4H-SiC, C-F pair (CSi–FC), 4H polytype, charge 0, Cs symmetry, atom: the defect's C, with 3 C as neighbours | r²SCAN | on-site force constant (stiffest axis, with all other atoms held) 27.0 eV/Å² | on-site force constant (middle axis, with all other atoms held) 26.7 eV/Å² | on-site force constant (softest axis, with all other atoms held) 11.9 eV/Å²
monoclinic ZrO2 (space group P21/c), interstitial H next to interstitial O, charge -1, C1 symmetry, atom: the defect's O, with 1 H, 3 Zr and 6 O as neighbours | r²SCAN | on-site force constant (stiffest axis, with all other atoms held) 55.3 eV/Å² | on-site force constant (middle axis, with all other atoms held) 18.6 eV/Å² | on-site force constant (softest axis, with all other atoms held) 10.3 eV/Å²
HfZrO<sub>4</sub> (hafnium zirconium oxide) (space group Pc, no. 7), Y-H pair (Y<sub>Hf</sub>–H<sub>i</sub>), polar orthorhombic phase, Hf and Zr in alternate (001) planes, charge 0, C1 symmetry, atom: the defect's H, with 1 O, 1 Zr and 1 Hf as neighbours | r²SCAN | on-site force constant (stiffest axis, with all other atoms held) 45.0 eV/Å² | on-site force constant (middle axis, with all other atoms held) 3.20 eV/Å² | on-site force constant (softest axis, with all other atoms held) 1.90 eV/Å² | harmonic zero-point energy with H less that with D 91 meV
wurtzite AlN (space group P63mc), Sc on Al's site next to interstitial H, charge +1, Cs symmetry, atom: the defect's H, with 1 N as neighbours | r²SCAN | on-site force constant (stiffest axis, with all other atoms held) 37.2 eV/Å² | on-site force constant (middle axis, with all other atoms held) 3.38 eV/Å² | on-site force constant (softest axis, with all other atoms held) 3.19 eV/Å² | harmonic zero-point energy with H less that with D 89 meV